First-principles data

barium magnesium carbonate (space group R-3), Ba-site K; r²SCAN with HSE06 band edges (remark: further charges may be stable); (-1/0) charge transition level above the VBM 1.42 eV; (-1/0) charge transition level below the CBM 4.83 eV
As2Mg2Sr (space group P-3m1), interstitial As; r²SCAN+rVV10 with HSE06 band edges (remark: further charges may be stable); (+2/+3) charge transition level above the VBM 0.22 eV; (+2/+3) charge transition level below the CBM 1.73 eV; (+1/+2) charge transition level above the VBM 0.41 eV; (+1/+2) charge transition level below the CBM 1.54 eV; (0/+1) charge transition level above the VBM 0.96 eV; (0/+1) charge transition level below the CBM 1.00 eV